Simulation summary

Task: estimate the r²SCAN result for TiMoVCrC<sub>2</sub> [P4mm, #99].
Answer: lowest optical phonon at the zone centre (negative if imaginary) 163.9 cm⁻¹

Task: estimate the PET-OMAD-S (machine-learned potential) result for ordered Mg<sub>0.75</sub>Zn<sub>0.25</sub>Se<sub>0.25</sub>Te<sub>0.75</sub> [Cm, #8].
Answer: lowest optical phonon at the zone centre (negative if imaginary) 33.31 cm⁻¹

Task: estimate the PET-OMat-S (machine-learned potential) result for CaZr2Co2 [I4/mmm].
Answer: lowest optical phonon at the zone centre (negative if imaginary) 118.9 cm⁻¹

Task: estimate the Stillinger-Weber (force field) result for ordered Cd<sub>0.8</sub>Hg<sub>0.2</sub>S<sub>0.8</sub>Te<sub>0.2</sub> [Imm2, #44] (+2% (001) biaxial strain, out-of-plane dimension fixed).
Answer: lowest optical phonon at the zone centre (negative if imaginary) 49.93 cm⁻¹

Task: estimate the PET-MAD-S 1.6 (machine-learned potential) result for Ba2PdGe [Amm2].
Answer: lowest optical phonon at the zone centre (negative if imaginary) 38.18 cm⁻¹

Task: estimate the HSE06 result for rhombohedral Na2InBiI6 [#146].
Answer: lowest optical phonon at the zone centre (negative if imaginary) 29.74 cm⁻¹

Task: estimate the HSE06 result for Rb<sub>2</sub>PtSe<sub>2</sub> [Immm, #71] (+2.4% biaxial strain parallel to (100)).
Answer: lowest optical phonon at the zone centre (negative if imaginary) 44.48 cm⁻¹

Task: estimate the r²SCAN result for wurtzite CdO.
Answer: lowest optical phonon at the zone centre (negative if imaginary) 58.79 cm⁻¹

Q: What does PBEsol give for MnInGaTe4 [I-4] (remark: not the ground state)?
A: The lowest optical phonon at the zone centre (negative if imaginary) is 47.62 cm⁻¹.

Q: What does PBEsol give for VNbMoP<sub>3</sub> [R3, #146] (-1.6% biaxial strain parallel to (0001))?
A: The lowest optical phonon at the zone centre (negative if imaginary) is 210.8 cm⁻¹.

Task: estimate the r²SCAN result for Bi<sub>2</sub>O<sub>2</sub>Se [I4/mmm, #139] (+3% biaxial strain parallel to (100)).
Answer: lowest optical phonon at the zone centre (negative if imaginary) -57.71 cm⁻¹

Q: What does HISS give for LiIrS<sub>2</sub> [P-3m1, #164]?
A: The lowest optical phonon at the zone centre (negative if imaginary) is 156.5 cm⁻¹.